compound; case; method; remark; result
isolated N⁰–Pd⁰ atom pair; lowest of the calculated electronic states; scalar-relativistic r2SCAN; -; "energy of the highest occupied orbital at an internuclear distance of 0.45 Å -5.22 eV; energy of the highest occupied orbital at an internuclear distance of 0.5 Å -4.97 eV; energy of the highest occupied orbital at an internuclear distance of 0.6 Å -4.32 eV; energy of the highest occupied orbital at an internuclear distance of 0.7 Å -4.07 eV; energy of the highest occupied orbital at an internuclear distance of 0.8 Å -4.03 eV; energy of the highest occupied orbital at an internuclear distance of 0.9 Å -4.12 eV"
product complex of the gas-phase ligand exchange InCp + Al(CH3)3 → In(CH3) + Al(CH3)2Cp; S = 0; ωB97X-D3(BJ); -; "r(In–C) of the scissile bond 3.32 Å; In-C Mayer bond order (bond broken by the reaction) 0.04; r(Al–C) of the scissile bond 2.09 Å; Al-C Mayer bond order (bond broken by the reaction) 0.77; d(In–C) for the bond formed by the reaction 2.61 Å; MBO(In–C) for the bond formed during the reaction 0.32"
the gas-phase dissociation PtMe3(OH) → PtMe2(OH) + CH3; -; B2GP-PLYP-D3(BJ)//ωB97X-D3(BJ); not checked against measurements; BDE at 0 K 2.19 eV
gas-phase reaction ZrHF⁻ → ZrF + H⁻; -; ωB97M-V//ωB97X-D3(BJ); "not checked against measurements; a ground state's spin is unsure"; energy of dissociation at 0 K 3.02 eV
an O vacancy with added F near the interface of amorphous HfO2 on amorphous In2O3; 2.4 Å into the amorphous In2O3 from interface 1; r2SCAN; "one site in one model; a lower structure may be missing; not checked against measurements"; "E_bind of F (isolated-atom reference, positive = stable against loss of the atom), E_F at the amorphous In2O3 VBM 3.57 eV; energy released on binding a free F atom, with the Fermi level at mid-gap of amorphous In2O3 4.14 eV; detachment energy of fluorine as a free atom when the Fermi level lies at the conduction band edge of amorphous In2O3 4.70 eV"
wurtzite-phase Al0.67Sc0.33N (0001) layer between two grounded Al-terminated IrAl (001) contacts; 8-cation-layer monodomain film, minority cations ordered in zigzag chains, sharp interfaces, CsCl-structure IrAl electrodes strained to the film lattice; PBEsol with a finer k-mesh on r2SCAN+rVV10 geometries; "the same calculation in HSE06 missed its lab check; the electrode is strained by up to 5.7%; a band edge may be pinned at the Fermi level"; "electron Schottky barrier height with polarization pointing away from the interface 0.19 eV; electron Schottky barrier height with polarization pointing toward the interface 1.29 eV; E_F − E_V at the interface that the polarisation points away from 2.76 eV; hole SBH at the interface on the head side of the polarization vector 1.66 eV"
B20 CoSi(001) / 7 atomic planes of Ta-terminated rock-salt TaN(111) / B20 CoSi(001) junction; stack listed bottom to top, 5:12:5 surface unit cells, maximum strain 2.7%, twist between close-packed rows of successive crystals 7° then 7°; r2SCAN; an idealized interface; "net QTAIM charge per unit area of the lower CoSi -5.0 e/nm²; σ_Bader(TaN) 9.9 e/nm²; net areal Bader charge of the upper CoSi layer -4.9 e/nm²"
amorphous Si3N4; reaction Si-N + NH3 → Si-NH2 + H-N of one molecule with one Si-N bond, at one 1.74 Å bond picked as typical, with the attacked Si bonded to 4 N, and the leaving N to 3 Si at angles of 118° and 124° to the bond; PBE0-D3(BJ) on r2SCAN+rVV10 geometries; "barely checked against measurements; a learned potential made the glass; other bonds change too; probably about 0.2 eV too low, to judge by coupled cluster on molecules; the highest of 2 saddles; the attacked bond doesn't fully break; a higher saddle may lie on the way"; relative TS energy ΔE_TS (w.r.t. the gas-phase reactant and guest-free glass) 2.71 eV